r2SCAN+rVV10 run on C₁₂H₄I₄O₂S₄ (space group P-1, #2) (remark: without LO-TO splitting) finished: highest optical phonon frequency at Γ = 3216 cm⁻¹
DFT (r2SCAN) run on Mo₃Ti₄ (space group Cm, #8), -1% biaxial strain in the (010) plane finished: unit cell dimension a = 9.938 Å, b-axis lattice constant = 3.198 Å, lattice parameter c = 7.118 Å, calculated density = 7.126 g/cm3, average nearest-neighbor distance = 2.649 Å, smallest first-neighbour distance of molybdenum = 2.583 Å
DFT (r2SCAN) run on PbGeS2 (space group P4/mmm) finished: V/N = 23.6 A^3/atom
DFT (r2SCAN) run on Cs₂TeCl₄Br₂ (space group I4/mmm, #139) finished: hole conductivity effective mass (directional harmonic mean) = 1.497 m0
DFT (r2SCAN) run on AlGa₂InAs₄ (space group Pm, #6), -1.5% uniaxial strain along [100] finished: unit cell dimension a = 6.966 Å, b-axis lattice constant = 4.109 Å, lattice parameter c = 7.074 Å, calculated density = 5.031 g/cm3, average nearest-neighbor distance = 2.464 Å, smallest first-neighbour distance of gallium = 2.437 Å
hybrid DFT (HSE06) run on Ga3Al5P7As (space group R3m) finished: enthalpy of formation = -0.63 eV atom⁻¹
mTASK run on NaSb3O4Br2 (space group Amm2) finished: hole conductivity effective mass (directional harmonic mean) = 1.032 m0
PBE0 run on GaAlLi₂K₄P₄ (space group I222, #23), at 6 GPa finished: theoretical lowest direct bandgap = 3.552 eV